First-principles data

WC run on Ba3MgO (barium magnesium oxide) (Pm-3m, no. 221) (remark: doubtful: it includes the strain energy of another functional's geometry) finished: formation energy from the elements = -1.0 eV/atom
HSE run on intermetallic SrAl2Zn2Ga2 (R-3m, no. 166), on the lattice of SrMg2Zn2Ga2 finished: calculated energy band gap = 0.0 eV
r²SCAN+rVV10 run on intermetallic BaPtSn3 (I4mm, no. 107) finished: formation energy from the elements = -0.8 eV/atom
r²SCAN run on CaHe2HfF6 (Fm-3m, no. 225) (remark: doubtful) finished: hole conductivity effective mass (directional harmonic mean) = 4.646 m₀
PET-OMat-S+D3(BJ) (machine-learned potential) run on Zn4Sn3GeN8 (P1), at 15 GPa finished: atomic volume = 12 Å³/atom
GGA-PBEsol run on Na2Mg2PSb (P4mm, no. 99) finished: hole conductivity effective mass (directional harmonic mean) = 0.462 m₀, Voigt–Reuss–Hill shear modulus = 19.51 GPa, polycrystalline Young's modulus (Hill) = 49.00 GPa, C11 = 75.02 GPa, C12 = 7.06 GPa
r²SCAN run on intermetallic Co3Ag2Cu (C2/m, no. 12), on the lattice of Co3Ag2Al finished: magnetization M = 0.9 μB/atom
r²SCAN run on τ-manganese aluminum, -2.4% biaxial strain in the (110) plane (remark: without LO-TO splitting) finished: highest Γ-point phonon frequency = 346 1/cm